BEEF-vdW predicts that PdZn5 (space group P-62m) has a volume of 15 Å³ per atom.

r²SCAN+SOC gives ordered Hg0.5Zn0.5Se (space group Cm) a mean electron mass of 0.04 electron masses.

DFT (PBEsol) gives TiPdPb (space group F-43m) a bulk modulus of 121 GPa.

hybrid DFT (HSE06) gives Re4CoNiSn6 (space group Immm) an energy of formation of 0.2 eV per atom.

hybrid DFT (HSE06) predicts that NaPbSeCl (space group R3m) has a calculated smallest direct gap of 2.735 eV.

vdW-DF2 gives hexagonal magnesium boronitride ((11-20) biaxial strain, ε = +0.5%) an energy relative to the unstrained cell of 0.344 meV/atom and a mean in-plane stress, positive in tension of 0.949 GPa.

SevenNet-l3i5 (machine-learned potential) predicts that NbPtCu2 (space group P4/mmm) (remark: doubtful: it relaxed to a cell whose proportions differ from the given one's by over 8%) has a shear modulus (Hill average) of 35.43 GPa, a Young's modulus (Hill average) of 98.19 GPa, an elastic constant C11 of 198.7 GPa, an elastic constant C12 of 145.0 GPa, an elastic constant C13 of 125.0 GPa and an elastic constant C33 of 143.0 GPa.

rev-vdW-DF2 predicts that 1T-stannic sulfide ((0001) biaxial strain, ε = -4.5%) has a volume of 22 Å³ per atom.

r²SCAN+SOC predicts that Rb2NaCdF6 (space group Fm-3m) (remark: doubtful: the average over energy may be far from the value at the Fermi level itself, and can even change the other way) has a density of states within about 0.2 eV of the Fermi level of 0.840 states/eV per atom.

DFT (r2SCAN) gives Cu3NbSe3Te (space group R3m) a lattice constant a of 8.189 Å, a lattice constant c of 9.767 Å, a density of 5.692 g/cm³ and a mean distance to the nearest neighbour of 2.464 Å.

DFT (r2SCAN) predicts that ScAu5 (space group F-43m) has a lowest optical phonon at the zone centre (negative if imaginary) of -40.70 cm⁻¹.

PET-OMAD-S+D3(BJ) (machine-learned potential) predicts that Mg2ZnS2Se (space group Cmc21) has an energy of formation of -1.2 eV per atom.

DFT (PBEsol) gives BaPt2As (space group I-42d) (-2% uniaxial strain along [110]) a volume of 27 Å³ per atom.

MACE-MPA-0 (machine-learned potential) gives Nb3HfCN3 (space group P4mm) an elastic constant C44 of 60.31 GPa, a Poisson's ratio (Hill average) of 0.344, a longitudinal speed of sound in a polycrystal of 6.885 km/s, a transverse speed of sound in a polycrystal of 3.357 km/s and an elastic Debye temperature of 500.4 K.

MACE-MPA-0 (machine-learned potential) predicts that ScPd4AlGa2 (space group P4/mmm) (remark: doubtful: it relaxed to a cell whose proportions differ from the given one's by over 8%) has an energy of formation of -0.8 eV per atom.

DFT (r2SCAN) gives Y2SiMoO8 (space group I-4) a lattice constant a of 5.032 Å, a lattice constant c of 11.00 Å, a density of 5.125 g/cm³, a mean distance to the nearest neighbour of 1.818 Å, a shortest distance from Mo to its first shell of neighbours of 1.777 Å and a longest distance from Mo to its first shell of neighbours of 1.777 Å.

DFT (PBEsol) predicts that Hf2GeSb3 (space group P-4m2) has an energy of formation of -0.5 eV per atom.

DFT (r2SCAN) predicts that ordered Y3Zn1.5Hg0.5In (space group I4mm) has a density of states within about 0.4 eV of the Fermi level of 0.657 states/eV per atom, a highest zone-centre vibration of the computed cell of 183.4 cm⁻¹ and an energy of mixing from Y3Zn2In and Y3Hg2In in the P4/mmm structure of 4.657 meV/atom.

DFT (PBEsol) gives Mo6RuAg (space group Pm-3) (remark: without LO-TO splitting) a top optical phonon of 256 cm⁻¹.

HSE03+SOC predicts that ordered Rb2S0.5Se0.5 (space group P4/mmm) ((001) biaxial strain, ε = +1%) has a lowest optical phonon at the zone centre (negative if imaginary) of 44.38 cm⁻¹.

DFT (r2SCAN) predicts that ordered MgS0.8Te0.2 (space group I-4) has a highest zone-centre vibration of the computed cell of 338.3 cm⁻¹.

DFT (r2SCAN) gives MgHg3O4 (space group I4/mmm) a volume of 14 Å³ per atom.

PET-MAD-S 1.6 (machine-learned potential) gives ordered Mg0.2Hg0.4Zn0.4Te (space group R3m) an elastic constant C44 of 14.74 GPa, a Poisson's ratio (Hill average) of 0.321, a longitudinal speed of sound in a polycrystal of 3.206 km/s, a transverse speed of sound in a polycrystal of 1.647 km/s and an elastic Debye temperature of 172.5 K.

revTPSS gives Ca2PbCl6 (space group C2/m) a hole mass (harmonic mean over directions) of 1.846 m_e.